Simulation summary

* Zr2AuGe2 (space group P4/mbm), Hf substituting for Zr, 1 in 12: HSE06 density of states within about 0.4 eV of the Fermi level 0.312 states/eV per atom
* L12 Cu3Zn(1 1 1) slab, thickness t = 4.2 Å: LDA (remark: doubtful) work function 4.84 eV
* Ba5Ga(1 1 0) slab (space group P4/mmm), thickness t = 11.7 Å: rVV10 work function 2.65 eV
* LaBiO3 (space group P21/c): MACE-MPA-0 (machine-learned potential) formation energy -2.43 eV per atom
* BaAl2S4 (space group P4/nbm): r2SCAN formation energy -1.76 eV per atom
* stannite Cu2ZnSiS4 (space group I-42m), substitutional Au impurity at the Zn site, 1 out of 4: r2SCAN lattice constant a 5.272 Å, lattice constant c 10.41 Å, mean distance from the doped site to its 4 nearest neighbours 2.453 Å, change in volume per atom 1.060 %
* Sr2CaPt7Al2 (space group R-3m): PET-OMAD-S (machine-learned potential) shear modulus (Hill average) 54.15 GPa, Young's modulus (Hill average) 142.2 GPa, elastic constant C11 202.4 GPa, elastic constant C12 88.41 GPa, elastic constant C13 85.03 GPa, elastic constant C33 218.7 GPa
* FePd6Zn5 (space group C2/m): HSE06 (remark: doubtful: it includes the strain energy of another functional's geometry) formation energy -0.67 eV per atom
* tetragonal CsAuBr3 perovskite(1 0 0) slab, thickness t = 7.6 Å: HSE06@PBE ionization energy 7.02 eV
* TiMnTe8 (space group P422): HSE06 (remark: doubtful: it relaxed to a cell whose proportions differ from the given one's by over 8%) calculated band gap 0.00 eV
* K2HfH6(10-10) slab (space group P-62m), thickness t = 10.9 Å: revTPSS ionization energy 4.17 eV
* ScTi7Mo2Al6 (space group C2): PET-OMAD-S (machine-learned potential) transverse speed of sound in a polycrystal 3.114 km/s, elastic Debye temperature 413.0 K
* Mg2SnGe2O8 (space group C2/m): WC electron effective mass 0.29 electron masses
* Nb6WZn (space group I4/mmm), substitutional Ga impurity at the Zn site, 1 out of 4: PBEsol substitution energy -0.66 eV
* Bi5SbS3Te6 (space group Cm), sheet, 1 layer: r²SCAN+D3(BJ)+SOC hole mass (harmonic mean over directions) 0.588 m_e
* Ta3Cu2 (space group I4/mmm), substitutional W impurity at the Ta site (14-fold site), 16.7% W doping: LDA density of states within about 0.4 eV of the Fermi level 0.536 states/eV per atom